MACE-MPA-0 (machine-learned potential) gives a NbRu₂Al(110) slab (space group P4/mmm) (6.5 Å slab) a surface energy γ of 2.10 J m-2.
DFT-LDA gives a Mn_Ag center (site 1 of 3) in Ag₂SnSe₃ (space group Fdd2) (sublattice concentration 1/8) (remark: doubtful: the moment doesn't fit the electron count, so bands are partly filled on this k-mesh) a total spin moment ms of the cell of 4.353 Bohr magnetons and a maximum local spin moment of 4.361 Bohr magnetons.
HSE06 hybrid DFT gives a marcasite-type RuN₂(001) slab (6.7 Å slab) a calculated bandgap energy of 0.00 eV.
EAM (force field) gives CuAg₃Al₃ (space group R3) an elastic tensor component C44 of 32.44 GPa, a highest Γ-point phonon frequency of the simulation cell of 266.9 cm^-1, an Ag₄Al₃–Cu₄Al₃ mixing energy (R3 endmembers as reference) of 4.806 meV/atom, a VRH Poisson's ratio of 0.363, an aggregate compressional wave velocity VP of 4.942 km/s and a transverse elastic wave velocity in the polycrystal of 2.293 km/s.
HSE06 hybrid DFT gives a CaY₂As₂(100) slab (space group P4/mbm) (7.8 Å slab) a calculated bandgap energy of 0.25 eV.
HSE06 hybrid DFT gives SnGe₂Te₃ (space group P2₁/m) a calculated bandgap energy of 0.20 eV.
r2SCAN meta-GGA predicts that V2CS (space group R-3m) has a V/N of 11.4 A^3/atom.
HSE06 hybrid DFT gives a Ni_Fe center in Sc₂FeC₂ (space group C2/m) (sublattice concentration 1/6) an average DOS within approximately ±0.4 eV of the Fermi level of 0.290 states/eV per atom, a spin polarization around the Fermi energy of -11.18 %, a total spin moment ms of the cell of 9.518 Bohr magnetons and a maximum local spin moment of 2.164 Bohr magnetons.
r2SCAN meta-GGA gives a (100) film of Ca2AgIn (about 10 Å thick ({110} on the underlying cubic axes), with Ba for the outermost Ca) an electron work function of 2.46 eV.
PET-MAD-S 1.6 (machine-learned potential) predicts that the (100) surface of Zn3SSe2 (space group I-4m2) (3.9 Å film) has a surface energy γ of 0.39 J m-2.
r2SCAN meta-GGA gives a v_Mo× center in Ti₃Mo₂Cu (space group P4/mmm) (pure-element reservoirs, 24-atom supercell) an energy of formation of 1.92 eV.
HSE06 hybrid DFT gives an ordered Cd₀.₂Hg₀.₈S(010) slab (space group Cm) (6.2 Å slab) a calculated Eg (direct) of 1.832 eV.
r2SCAN meta-GGA predicts that a Ni_V× center in V₆PtNi (space group Pm3̄) (supercell of 32 atoms) has an average DOS within approximately ±0.4 eV of the Fermi level of 1.140 states/eV per atom.
HSE06 hybrid DFT gives a SnSeTe(010) slab (space group Pnma) (8.1 Å slab) a calculated bandgap energy of 0.86 eV.
DFT (PBEsol) predicts that a ZnInGa(001) slab (space group C2/m) (6.0 Å slab) has a surface energy γ of 0.78 J m-2.
HSE06 hybrid DFT gives Sr4Pd4Au4As4Bi3Sb (space group I4mm) a ΔHf of -0.64 eV atom⁻¹.
HSE06 hybrid DFT predicts that a (110)-oriented slab of RbScO₂ (ca. 10 Å thick, in the ordered crystal's own setting, outermost Rb sites occupied by Na) has an ionization potential (IP) of 5.72 eV.
DFT (PBEsol) gives a neutral Rh vacancy in TiRhCo4 (space group F-43m) (24-atom cell) (remark: doubtful) an average DOS within approximately ±0.4 eV of the Fermi level of 1.265 states/eV per atom, a spin polarization around the Fermi energy of -50.92 %, a total spin moment ms of the cell of 23.07 Bohr magnetons and a maximum local spin moment of 1.530 Bohr magnetons.
DFT (PBEsol) predicts that Ti₃CrCN₃ (space group R3m) has an average DOS within approximately ±0.4 eV of the Fermi level of 0.382 states/eV per atom, a spin polarization around the Fermi energy of 3.75 % and a maximum local spin moment of 1.989 Bohr magnetons.
PET-OMat-S (machine-learned potential) gives CoNi₂Sn₄ (space group R3̄m) a Hill-averaged shear modulus GH of 40.86 GPa, a VRH-averaged elastic modulus E of 107.5 GPa, an elastic tensor component C11 of 138.6 GPa, an elastic tensor component C12 of 81.70 GPa, an elastic tensor component C13 of 71.28 GPa and an elastic tensor component C33 of 146.6 GPa.
r2SCAN meta-GGA gives a v_K× center in KPdH (space group Cmcm) (pure-element reservoirs, 36-atom supercell) an energy of formation of 2.49 eV.
DFT (PBEsol) predicts that C substituting for B in Ta2CrB2 (space group P4/mbm) (1 in 12) has a ΔE_sub of 1.17 eV.
PET-OMAD-S (machine-learned potential) predicts that ordered Ta₀.₇₅Nb₀.₂₅W₂ (space group Cm) has a ΔHf of -0.07 eV atom⁻¹.
rev-vdW-DF2 gives Cd substituting for Zn (site 2 of 3) in Ba2Au3Zn4Sn (space group C222) (1 in 12) an average DOS within approximately ±0.4 eV of the Fermi level of 0.506 states/eV per atom.
MACE-MPA-0 (machine-learned potential) gives TiPdIn (space group P6̄2m) a ΔHf of -0.42 eV atom⁻¹.
PET-MAD-S 1.6 (machine-learned potential) predicts that a v_Ge× center in Ca₃PdIn₃Ge₂ (space group P31m) (pure-element reservoirs, 27-atom supercell) has an energy of formation of 1.26 eV.
r2SCAN meta-GGA predicts that a v_Zr× center (site 1 of 2) in ordered Zr₀.₇₅Ti₀.₂₅N (space group I4/mmm) (supercell of 32 atoms) has an average DOS within approximately ±0.4 eV of the Fermi level of 0.336 states/eV per atom.
r2SCAN meta-GGA gives a Pb_Sn center (next to 3 Ge and 1 Sn) in Sn₅SiGe₆ (space group P1) (sublattice concentration 1/10) a unit cell dimension a of 4.275 angstrom, a length of lattice vector b of 7.432 angstrom, a lattice constant c of 11.36 angstrom, a mean distance between the dopant and its 4 nearest neighbours of 2.718 angstrom and a volume change per atom of 0.809 %.
DFT (PBEsol) gives a ScGaO₃(001) slab (space group C2/c) (10.6 Å slab) an ionization potential (IP) of 6.39 eV.
HSE12s predicts that a Cs₂RbI₃(100) slab (space group Immm) (10.6 Å slab) has an ionization potential (IP) of 5.87 eV.
r2SCAN+SOC gives Mo substituting for W in WAl5 (space group C2/c) (1 in 6) (remark: doubtful: it includes the strain energy of another functional's geometry) a ΔE_sub of -0.61 eV.
DFT (PBEsol) gives Hf2Co3Si4 (space group P21/c) an average DOS within approximately ±0.4 eV of the Fermi level of 0.518 states/eV per atom.